Simulation summary

crystal  symmetry  case  functional  remark  ΔEf [eV per atom]
tetragonal Ag3TlGa2Se6  I-4  -  OFR2  doubtful: it includes the strain energy of another functional's geometry  -0.4
La4Zn3  R-3  -  r²SCAN+SOC  -  -0.2
orthorhombic PdGe3  Pmmn  -  r²SCAN  -  0.1
hexagonal CoAl6Ge2  P-62m  42% unlike-species pairs, P-62m ordering  r²SCAN  -  0.0
hexagonal Ti4AuAsP2  P-6m2  -  vdW-DF-cx  doubtful: it includes the strain energy of another functional's geometry  -0.9
trigonal Sn3S4Te2  P3m1  -  r²SCAN+D3(BJ)  -  -0.4
trigonal Ti3TaSn2  P-3m1  -  revTPSS  doubtful: it includes the strain energy of another functional's geometry  -0.4
rhombohedral Co2CuAl4  R-3m  -  LAK  doubtful: it includes the strain energy of another functional's geometry  -0.2
orthorhombic CuAgCdSiSe2Te2  Aem2  -  r²SCAN  -  -0.3
rhombohedral K2CdSnI6  R3  -  optB88-vdW  doubtful: it includes the strain energy of another functional's geometry  -1.2
trigonal Ba2EuSb2  P-3m1  -  PBEsol  -  -1.0
orthorhombic ScTe3  Cmcm  -  r²SCAN+D3(BJ)  -  -0.8